Calculated properties

TiReTc in P-3m1, No. 164 by r2SCAN meta-GGA → volume 15 Å³ per atom